Simulation summary

With DFT-r2SCAN, we obtain for RbKCa2F6 [Fm-3m] (+2% uniaxial strain along [001]) a crystal density of 2.974 g/cm3, a nearest-neighbor distance averaged over all atoms of 2.409 Å, a distance from potassium to the closest atom in its first coordination shell of 3.133 Å, a longest K–neighbour distance in the first coordination sphere of 3.169 Å and an average transverse strain of -0.267 %. With DFT-PBEsol, we obtain for Ir1 Ni1 Si2 V2 [R3m] a crystal density of 7.747 g/cm3, a nearest-neighbor distance averaged over all atoms of 2.389 Å, a unit-cell parameter a of 3.932 Å, a unit cell dimension c of 19.64 Å and an average distance from the Ir site to its 8 nearest neighbors of 2.455 Å. Calculations on ordered Mg0.5Cd0.5Se [P3m1] (P3m1 order with 12% unlike pairs) with DFT-PBE yield a crystal density of 4.314 g/cm3, a nearest-neighbor distance averaged over all atoms of 2.628 Å, a unit-cell parameter a of 4.320 Å and a unit cell dimension c of 28.07 Å. Calculations on VO2 [Imma] (spins alternating (010) planes) with DFT-PBEsol yield a crystal density of 2.966 g/cm3 and a nearest-neighbor distance averaged over all atoms of 1.794 Å. In the lab, VO2 (monoclinic, P21/c) shows a density of 4.65 g/cm³ (X-ray density).